First-principles data

Pd2Pt2SeS3 (P-4m2) by DFT-r2SCAN -> solar absorptance αs (opaque) 59 %, luminous transmittance T_lum for a 10 nm thin film 29 %, spectral extent of optical hyperbolicity 0.00 eV, average interband contribution to Im(ε) in the 800–2500 nm range 3.1